Calculated properties

Formula & Space group & System & Functional & Remark & Result \\
\hline
RhCuAl2 & Pmm2 & Ag substituting for Cu (site 1 of 3), 1 in 6 & DFT-r2SCAN & - & unit-cell edge length a 2.984 Å; lattice constant b 6.019 Å; cell parameter along the c axis 8.906 Å; average distance from the impurity site to the 8 nearest atoms 2.660 Å; relative change in volume per atom 1.928 % \\
tetragonal YAgCs2Cl6 & I4/mmm & selenium replacing chlorine, 1 in 18 & DFT-PBEsol & - & ΔE_sub 2.9 eV \\
orthorhombic AgCa2Ge (010) surface & Amm2 & 3.9 Å film & PET-OMAD-S (machine-learned potential) & - & γ_surf 0.7 J/m² \\
LaScSi & I4/mmm & (100) surface, 8.7 Å film & WC & doubtful: it includes the strain energy of another functional's geometry & γ_surf 1.3 J/m² \\
rhombohedral ordered InSe0.5S0.5 & R3m & - & PBE+D3(BJ) & - & m_h* (harmonic average over directions) 0.172 m_0 \\
monoclinic ZnHg2SSe2 (010) surface & Cm & 4.2 Å film & DFT-PBEsol & - & valence band maximum below the vacuum level 5.6 eV \\
monoclinic SnHfS4 & C2/m & 2D form, 2 layers & DFT (LDA) & - & conduction band minimum below the vacuum level 6.5 eV \\
Sn4S5Se3 & Cm & neutral Se vacancy (site 2 of 2), 24-atom cell & DFT-PBEsol & - & mean radial shift ⟨Δr⟩ of the defect's first neighbours (negative if inward) 0.067 Å; displacement d_max of the most displaced host atom 0.534 Å \\
rhombohedral ordered K0.5Na0.5I (11-20) surface & R-3m & 9.4 Å film & DFT-PBEsol & - & conduction band minimum below the vacuum level 2.1 eV \\
trigonal NiCoMn & P3m1 & - & MACE-MPA-0 (machine-learned potential) & - & bulk elastic modulus 151 GPa \\
trigonal SnTiSe4 & P3m1 & neutral vacancy on the selenium sublattice (site 3 of 4), 24-atom cell & rVV10 & - & mean radial shift ⟨Δr⟩ of the defect's first neighbours (negative if inward) 0.023 Å; displacement d_max of the most displaced host atom 0.171 Å \\
rhombohedral ordered In0.8Ga0.2P0.6As0.4 (11-20) surface & R3m & 4.2 Å film & LAK & - & computed E_gap 2.0 eV \\